Calculations on CoPt5 (space group #123) with DFT-PBEsol yield an elastic stiffness c13 of 218.8 GPa, an elastic stiffness c33 of 353.5 GPa, an elastic stiffness c44 of 86.62 GPa, a highest spin magnetic moment among all atomic sites of 1.974 Bohr magnetons, a ν_VRH of 0.358 and a polycrystalline longitudinal sound velocity of 4.419 km s⁻¹.

Calculations on SnPbGe3Si3 (space group #6) (+1% biaxial strain in the (001) plane) with DFT-PBEsol (remark: without LO-TO splitting) yield a highest-frequency Γ mode without LO–TO splitting of 378 cm-1.